Calculated properties

We ran rev-vdW-DF2 on substitutional Br at a site 1.2 Å below the Rh(110) surface (Br displaced from the lattice site after relaxation) and found that its vertical position of Br above the clean surface's outermost atoms is 1.18 Å, its Br displacement from the ideal lattice site is 2.38 Å, its nearest-neighbor Br–Rh distance is 2.61 Å, its AIM atomic charge q_Br is -0.28 e and its largest atomic displacement in the host lattice is 0.04 Å.